Simulation summary

1. water attack on cluster-modeled SiO<sub>2</sub> (Si(OSiH<sub>3</sub>)<sub>3</sub>-OSiH<sub>3</sub>) with Si-O bond rupture in aqueous solution, associative pathway in pure water, 3 extra explicit H2O: r2SCAN-D4/SMD//B3LYP-D4 (remark: this method missed its lab check) ΔG‡ at 25 °C (maximum rise in G from the reactants or any prior minimum) 79.2 kJ mol⁻¹, log10 of the Eyring rate constant per bond (s⁻¹) in pure water at 25 °C -1.1
2. amorphous SiO2 of low density, one N2 molecule, at one cell's bottleneck, centred 2.66 Å from the nearest atom of the undisturbed glass, closest contact N to O 2.74 Å: PBE0-D3(BJ) on r2SCAN+rVV10 geometries (remark: not checked against measurements; the glass is a bond-switching model; what the saddle joins is unconfirmed; the barrier is only a lower bound for its path; one of the path's saddles is unconfirmed, so the barrier may be too low) permeation activation energy E<sub>P</sub> (maximum along the most favorable pathway through the glass, measured from the free gas) -0.04 eV, migration energy E<sub>m</sub> (deepest site to the peak of the lowest-barrier path across the glass) 0.24 eV
3. the gas-phase dissociative electron attachment e⁻ + GaH2(OiPr) → GaH2⁻ + OiPr: ωB97M-V//ωB97X-D3(BJ) (remark: not checked against measurements) E<sub>th</sub> (thermochemical, 0 K) 2.85 eV
4. Ru monomer on Mo(110) with a quarter of the first-layer atoms replaced by Ag: transition-state theory on PBEsol with r2SCAN+rVV10's prefactor (remark: not checked against measurements; the adatom is metastable, as it's lower once it enters or rearranges the surface; the added element's arrangement is assumed) hopping rate per path in the easiest direction at 25 °C 3e-18 s⁻¹, hopping rate per path in the easiest direction at 100 °C 3.3e-12 s⁻¹, hopping rate per path in the easiest direction at 250 °C 2.5e-05 s⁻¹, hopping rate per path in the easiest direction at 400 °C 0.17 s⁻¹
5. amorphous InGaZnO4, Zn atom (with a share of the trapped electrons; neighbours O at 1.92 and 1.95 Å; nearest metal Ga at 2.40 Å; 4.44 Å from the defect) at an O vacancy holding one H (charge -1; as H on metal; the missing O was bonded to 2 Ga and 2 Zn; nearest metals Zn at 2.0 Å, Ga at 2.0 Å, Zn at 2.0 Å, Ga at 2.4 Å and Zn at 3.3 Å): HSE06 on r2SCAN geometries (remark: such values missed their lab check; a learned potential made the glass; metals trap two of the electrons, and in HSE06 such forms are almost never as stable as charge +1) ⁶⁷Zn quadrupolar coupling constant C_Q 49.0 MHz, electric field gradient asymmetry parameter 0.27
6. clean W(100) surface, one impact of a neutral 15 eV He atom, incident along the normal, on a line that passes 0.19 Å from W 1.5 Å below the top and 0.21 Å from W 4.7 Å below the top, slab at 0 K, depths below the host's highest atom, negative above it: r2SCAN molecular dynamics (remark: one trajectory, not a mean) depth of the incident particle at 0.5 fs -2.82 angstrom, depth of the incident particle at 2.9 fs -2.17 angstrom, depth of the incident particle at 5.4 fs -1.52 angstrom, depth of the incident particle at 7.9 fs -0.87 angstrom, depth of the incident particle at 10.6 fs -0.23 angstrom, depth of the incident particle at 14.2 fs 0.40 angstrom
7. surface decomposition of SiCl<sub>2</sub>F<sub>2</sub>* to SiCl<sub>2</sub>F* + F* on the Si termination of TiSi<sub>2</sub>(111) in the C54 phase: r2SCAN+rVV10//rev-vdW-DF2 (remark: not checked against measurements) reaction energy for separately adsorbed reactants and products -0.12 eV
8. clean Cu(111) surface, reaction [C6H6N]* + HfCpCl3 → Cl* + [C6H6N]Hf(C5H5)Cl2 (HfCpCl3 = trichloro(cyclopentadienyl)hafnium) at a full inhibitor layer of aniline (bound by aniline → C6H6N* + ½ H2; 5.4 per nm²), slab cell with a surface area of 1.48 nm²: r2SCAN+rVV10 (remark: not checked against measurements; a surface atom is drawn up, over an unknown barrier; an inhibitor lifts off the surface, over an unknown barrier; from a constrained structure, not a true saddle; includes a rearrangement of the surface; the top may be a constrained point on the way into the layer; the true top may be higher) transition-state energy relative to the separated reactants 1.57 eV, E<sub>a</sub> from the adsorbed state 2.04 eV